Calculated properties

crystal, space group, functional, remark, energy relative to the Cmcm structure [meV/atom]
HfSi, F-43m, r2SCAN-L, doubtful: it includes the strain energy of another functional's geometry, 1179